{"formula": "SrCe(AsO4)2", "sg": "I-4, no. 82", "xc": "r2SCAN shifted to the HSE06 gap", "direct absorption onset at α = 1 μm⁻¹ [eV]": 2.88, "calculated absorption onset energy minus bandgap [eV]": 0.02, "direct absorption onset at α = 10 μm⁻¹ [eV]": 2.92, "α at 589 nm (direct transitions only) [per μm]": 0.00, "η_max of an ideal 0.5 μm thick solar cell (direct transitions only) [%]": 6.0}
{"formula": "BaMgTaN3", "sg": "Cmcm, no. 63", "xc": "r2SCAN shifted to the HSE06 gap", "direct absorption onset at α = 1 μm⁻¹ [eV]": 2.85, "calculated absorption onset energy minus bandgap [eV]": 0.23, "direct absorption onset at α = 10 μm⁻¹ [eV]": 3.35, "α at 589 nm (direct transitions only) [per μm]": 0.00, "η_max of an ideal 0.5 μm thick solar cell (direct transitions only) [%]": 5.8}
{"formula": "Ca2Mn2O2SeS", "sg": "Cm, no. 8", "xc": "r2SCAN shifted to the HSE06 gap", "direct absorption onset at α = 1 μm⁻¹ [eV]": 3.49, "calculated absorption onset energy minus bandgap [eV]": 0.13, "direct absorption onset at α = 10 μm⁻¹ [eV]": 3.80, "α at 589 nm (direct transitions only) [per μm]": 0.00, "η_max of an ideal 0.5 μm thick solar cell (direct transitions only) [%]": 1.3}
{"formula": "C7H5Cl5OTi", "sg": "P-1, no. 2", "xc": "r2SCAN+rVV10 shifted to the HSE06 gap", "direct absorption onset at α = 1 μm⁻¹ [eV]": 3.10, "calculated absorption onset energy minus bandgap [eV]": 0.03, "direct absorption onset at α = 10 μm⁻¹ [eV]": 3.25, "α at 589 nm (direct transitions only) [per μm]": 0.00, "η_max of an ideal 0.5 μm thick solar cell (direct transitions only) [%]": 3.5}
{"formula": "K5Zr2F13", "sg": "C2/m, no. 12", "xc": "r2SCAN shifted to the HSE06 gap", "direct absorption onset at α = 1 μm⁻¹ [eV]": 8.88, "calculated absorption onset energy minus bandgap [eV]": 0.24, "direct absorption onset at α = 10 μm⁻¹ [eV]": 9.38, "α at 589 nm (direct transitions only) [per μm]": 0.00, "η_max of an ideal 0.5 μm thick solar cell (direct transitions only) [%]": 0.0}
{"formula": "C16H20O", "sg": "P2_1, no. 4", "xc": "r2SCAN+rVV10 shifted to the HSE06 gap", "direct absorption onset at α = 1 μm⁻¹ [eV]": 5.29, "calculated absorption onset energy minus bandgap [eV]": 0.34, "direct absorption onset at α = 10 μm⁻¹ [eV]": 5.29, "α at 589 nm (direct transitions only) [per μm]": 0.00, "η_max of an ideal 0.5 μm thick solar cell (direct transitions only) [%]": 0.0}
{"formula": "Cs2LiVF6", "sg": "C2/m, no. 12", "xc": "r2SCAN+U shifted to the HSE06 gap", "direct absorption onset at α = 1 μm⁻¹ [eV]": 7.24, "calculated absorption onset energy minus bandgap [eV]": 3.62, "direct absorption onset at α = 10 μm⁻¹ [eV]": 7.53, "α at 589 nm (direct transitions only) [per μm]": 0.00, "η_max of an ideal 0.5 μm thick solar cell (direct transitions only) [%]": 0.1}
{"formula": "BaSnVF6", "sg": "P1, no. 1", "xc": "r2SCAN+U shifted to the HSE06 gap", "direct absorption onset at α = 1 μm⁻¹ [eV]": 3.25, "calculated absorption onset energy minus bandgap [eV]": 0.24, "direct absorption onset at α = 10 μm⁻¹ [eV]": 5.97, "α at 589 nm (direct transitions only) [per μm]": 0.00, "η_max of an ideal 0.5 μm thick solar cell (direct transitions only) [%]": 2.3}
{"formula": "K4P2S6·4H2O", "sg": "P2_1/c, no. 14", "xc": "r2SCAN shifted to the HSE06 gap", "direct absorption onset at α = 1 μm⁻¹ [eV]": 4.33, "calculated absorption onset energy minus bandgap [eV]": 0.28, "direct absorption onset at α = 10 μm⁻¹ [eV]": 4.66, "α at 589 nm (direct transitions only) [per μm]": 0.00, "η_max of an ideal 0.5 μm thick solar cell (direct transitions only) [%]": 0.0}
{"formula": "SrHgCd2F8", "sg": "Pmmm, no. 47", "xc": "r2SCAN shifted to the HSE06 gap", "direct absorption onset at α = 1 μm⁻¹ [eV]": 5.32, "calculated absorption onset energy minus bandgap [eV]": 0.81, "direct absorption onset at α = 10 μm⁻¹ [eV]": 5.86, "α at 589 nm (direct transitions only) [per μm]": 0.00, "η_max of an ideal 0.5 μm thick solar cell (direct transitions only) [%]": 0.0}
{"formula": "C32H30N4O10", "sg": "P-1", "xc": "r2SCAN+rVV10 shifted to the HSE06 gap", "direct absorption onset at α = 1 μm⁻¹ [eV]": 3.79, "calculated absorption onset energy minus bandgap [eV]": 0.09, "direct absorption onset at α = 10 μm⁻¹ [eV]": 4.09, "α at 589 nm (direct transitions only) [per μm]": 0.00, "η_max of an ideal 0.5 μm thick solar cell (direct transitions only) [%]": 0.3}
{"formula": "Sr3O(OH)4", "sg": "P-3m1, no. 164", "xc": "r2SCAN+rVV10 shifted to the HSE06 gap", "direct absorption onset at α = 1 μm⁻¹ [eV]": 5.05, "calculated absorption onset energy minus bandgap [eV]": 0.04, "direct absorption onset at α = 10 μm⁻¹ [eV]": 6.23, "α at 589 nm (direct transitions only) [per μm]": 0.00, "η_max of an ideal 0.5 μm thick solar cell (direct transitions only) [%]": 0.0}
{"formula": "K2S2O7", "sg": "C2/c", "xc": "r2SCAN shifted to the HSE06 gap", "direct absorption onset at α = 1 μm⁻¹ [eV]": 8.53, "calculated absorption onset energy minus bandgap [eV]": 1.04, "direct absorption onset at α = 10 μm⁻¹ [eV]": 9.23, "α at 589 nm (direct transitions only) [per μm]": 0.00, "η_max of an ideal 0.5 μm thick solar cell (direct transitions only) [%]": 0.0}
{"formula": "diprotactinium pentoxide", "sg": "C2/c, no. 15", "xc": "r2SCAN shifted to the HSE06 gap", "direct absorption onset at α = 1 μm⁻¹ [eV]": 5.42, "calculated absorption onset energy minus bandgap [eV]": 0.87, "direct absorption onset at α = 10 μm⁻¹ [eV]": 5.59, "α at 589 nm (direct transitions only) [per μm]": 0.00, "η_max of an ideal 0.5 μm thick solar cell (direct transitions only) [%]": 0.0}
{"formula": "Na3P3O6N3H3·H2O", "sg": "C2, no. 5", "xc": "r2SCAN shifted to the HSE06 gap", "direct absorption onset at α = 1 μm⁻¹ [eV]": 7.84, "calculated absorption onset energy minus bandgap [eV]": 1.27, "direct absorption onset at α = 10 μm⁻¹ [eV]": 8.50, "α at 589 nm (direct transitions only) [per μm]": 0.00, "η_max of an ideal 0.5 μm thick solar cell (direct transitions only) [%]": 0.0}
{"formula": "KBiP2S7", "sg": "P21/c", "xc": "r2SCAN+rVV10 shifted to the HSE06 gap", "direct absorption onset at α = 1 μm⁻¹ [eV]": 3.31, "calculated absorption onset energy minus bandgap [eV]": 0.07, "direct absorption onset at α = 10 μm⁻¹ [eV]": 3.45, "α at 589 nm (direct transitions only) [per μm]": 0.00, "η_max of an ideal 0.5 μm thick solar cell (direct transitions only) [%]": 2.2}
{"formula": "Cs2RbTlF4", "sg": "P2/m, no. 10", "xc": "r2SCAN shifted to the HSE06 gap", "direct absorption onset at α = 1 μm⁻¹ [eV]": 5.58, "calculated absorption onset energy minus bandgap [eV]": 0.30, "direct absorption onset at α = 10 μm⁻¹ [eV]": 5.71, "α at 589 nm (direct transitions only) [per μm]": 0.00, "η_max of an ideal 0.5 μm thick solar cell (direct transitions only) [%]": 0.0}
{"formula": "CsZrF5", "sg": "P4/mmm, no. 123", "xc": "r2SCAN shifted to the HSE06 gap", "direct absorption onset at α = 1 μm⁻¹ [eV]": 8.75, "calculated absorption onset energy minus bandgap [eV]": 0.52, "direct absorption onset at α = 10 μm⁻¹ [eV]": 8.83, "α at 589 nm (direct transitions only) [per μm]": 0.00, "η_max of an ideal 0.5 μm thick solar cell (direct transitions only) [%]": 0.0}
{"formula": "C10H12IN3O6S", "sg": "P2_1/m, no. 11", "xc": "r2SCAN+rVV10 shifted to the HSE06 gap", "direct absorption onset at α = 1 μm⁻¹ [eV]": 3.08, "calculated absorption onset energy minus bandgap [eV]": 0.04, "direct absorption onset at α = 10 μm⁻¹ [eV]": 3.15, "α at 589 nm (direct transitions only) [per μm]": 0.00, "η_max of an ideal 0.5 μm thick solar cell (direct transitions only) [%]": 3.8}
{"formula": "Rb5ScO4", "sg": "Pmmn, no. 59", "xc": "r2SCAN shifted to the HSE06 gap", "direct absorption onset at α = 1 μm⁻¹ [eV]": 4.10, "calculated absorption onset energy minus bandgap [eV]": 0.98, "direct absorption onset at α = 10 μm⁻¹ [eV]": 4.72, "α at 589 nm (direct transitions only) [per μm]": 0.00, "η_max of an ideal 0.5 μm thick solar cell (direct transitions only) [%]": 0.2}
{"formula": "Ba3WO6", "sg": "R-3", "xc": "r2SCAN shifted to the HSE06 gap", "direct absorption onset at α = 1 μm⁻¹ [eV]": 4.69, "calculated absorption onset energy minus bandgap [eV]": 0.23, "direct absorption onset at α = 10 μm⁻¹ [eV]": 5.02, "α at 589 nm (direct transitions only) [per μm]": 0.00, "η_max of an ideal 0.5 μm thick solar cell (direct transitions only) [%]": 0.0}
{"formula": "LaAtCl2", "sg": "P2_1/m, no. 11", "xc": "r2SCAN+rVV10 shifted to the HSE06 gap", "direct absorption onset at α = 1 μm⁻¹ [eV]": 3.70, "calculated absorption onset energy minus bandgap [eV]": 0.15, "direct absorption onset at α = 10 μm⁻¹ [eV]": 3.98, "α at 589 nm (direct transitions only) [per μm]": 0.00, "η_max of an ideal 0.5 μm thick solar cell (direct transitions only) [%]": 0.6}
{"formula": "MnZrO4", "sg": "P2/c, no. 13", "xc": "r2SCAN+U shifted to the HSE06 gap", "direct absorption onset at α = 1 μm⁻¹ [eV]": 3.44, "calculated absorption onset energy minus bandgap [eV]": 0.33, "direct absorption onset at α = 10 μm⁻¹ [eV]": 3.76, "α at 589 nm (direct transitions only) [per μm]": 0.00, "η_max of an ideal 0.5 μm thick solar cell (direct transitions only) [%]": 1.5}
{"formula": "Rb4NaI5", "sg": "R-3m, no. 166", "xc": "r2SCAN shifted to the HSE06 gap with spin–orbit coupling", "direct absorption onset at α = 1 μm⁻¹ [eV]": 4.50, "calculated absorption onset energy minus bandgap [eV]": 0.03, "direct absorption onset at α = 10 μm⁻¹ [eV]": 5.53, "α at 589 nm (direct transitions only) [per μm]": 0.00, "η_max of an ideal 0.5 μm thick solar cell (direct transitions only) [%]": 0.0}
{"formula": "anticotunnite dirubidium sulfide", "xc": "r2SCAN+rVV10 shifted to the HSE06 gap", "direct absorption onset at α = 1 μm⁻¹ [eV]": 3.35, "calculated absorption onset energy minus bandgap [eV]": 0.23, "direct absorption onset at α = 10 μm⁻¹ [eV]": 4.23, "α at 589 nm (direct transitions only) [per μm]": 0.00, "η_max of an ideal 0.5 μm thick solar cell (direct transitions only) [%]": 2.0}
{"formula": "C10H10F2O6", "sg": "P-1, no. 2", "xc": "r2SCAN+rVV10 shifted to the HSE06 gap", "direct absorption onset at α = 1 μm⁻¹ [eV]": 6.15, "calculated absorption onset energy minus bandgap [eV]": 0.05, "direct absorption onset at α = 10 μm⁻¹ [eV]": 6.16, "α at 589 nm (direct transitions only) [per μm]": 0.00, "η_max of an ideal 0.5 μm thick solar cell (direct transitions only) [%]": 0.0}
{"formula": "strontium pentafluoroaluminate", "sg": "P2_12_12_1, no. 19", "xc": "r2SCAN shifted to the HSE06 gap", "direct absorption onset at α = 1 μm⁻¹ [eV]": 10.03, "calculated absorption onset energy minus bandgap [eV]": 0.21, "direct absorption onset at α = 10 μm⁻¹ [eV]": 10.88, "α at 589 nm (direct transitions only) [per μm]": 0.00, "η_max of an ideal 0.5 μm thick solar cell (direct transitions only) [%]": 0.0}
{"formula": "RbTmSiSe4", "sg": "P2_1/m, no. 11", "xc": "r2SCAN+rVV10 shifted to the HSE06 gap", "remark": "4f levels left out", "direct absorption onset at α = 1 μm⁻¹ [eV]": 3.32, "calculated absorption onset energy minus bandgap [eV]": 0.54, "direct absorption onset at α = 10 μm⁻¹ [eV]": 3.90, "α at 589 nm (direct transitions only) [per μm]": 0.00, "η_max of an ideal 0.5 μm thick solar cell (direct transitions only) [%]": 2.1}
{"formula": "K5AgO2Te", "sg": "P4/mmm, no. 123", "xc": "r2SCAN+rVV10 shifted to the HSE06 gap", "direct absorption onset at α = 1 μm⁻¹ [eV]": 3.23, "calculated absorption onset energy minus bandgap [eV]": 0.59, "direct absorption onset at α = 10 μm⁻¹ [eV]": 3.90, "α at 589 nm (direct transitions only) [per μm]": 0.00, "η_max of an ideal 0.5 μm thick solar cell (direct transitions only) [%]": 2.5}
{"formula": "K3CdB5O10", "sg": "P2_1/c, no. 14", "xc": "r2SCAN shifted to the HSE06 gap", "direct absorption onset at α = 1 μm⁻¹ [eV]": 5.94, "calculated absorption onset energy minus bandgap [eV]": 0.27, "direct absorption onset at α = 10 μm⁻¹ [eV]": 7.08, "α at 589 nm (direct transitions only) [per μm]": 0.00, "η_max of an ideal 0.5 μm thick solar cell (direct transitions only) [%]": 0.0}
{"formula": "Na2MgB4N4H20", "sg": "I4_1/a, no. 88", "xc": "r2SCAN shifted to the HSE06 gap", "direct absorption onset at α = 1 μm⁻¹ [eV]": 6.86, "calculated absorption onset energy minus bandgap [eV]": 0.33, "direct absorption onset at α = 10 μm⁻¹ [eV]": 7.46, "α at 589 nm (direct transitions only) [per μm]": 0.00, "η_max of an ideal 0.5 μm thick solar cell (direct transitions only) [%]": 0.0}
{"formula": "SrTeF6", "sg": "C2/m", "xc": "r2SCAN shifted to the HSE06 gap", "direct absorption onset at α = 1 μm⁻¹ [eV]": 5.03, "calculated absorption onset energy minus bandgap [eV]": 0.10, "direct absorption onset at α = 10 μm⁻¹ [eV]": 5.07, "α at 589 nm (direct transitions only) [per μm]": 0.00, "η_max of an ideal 0.5 μm thick solar cell (direct transitions only) [%]": 0.0}